First-principles data

When HfBi (space group P6_3/mmc) is calculated with OFR2, the formation energy is -0.1 eV/atom. When La3Pd2Ge2 (space group Immm) is calculated with r2SCAN+rVV10, the formation energy is -0.9 eV/atom. We ran r2SCAN meta-GGA on SrCaAu2In2 (space group P-3m1) and found that its formation energy is -0.7 eV/atom. When HfZr2Mn3 (space group P-3m1) (ferromagnetic) is calculated with DFT (PBEsol), the formation energy is -0.1 eV/atom.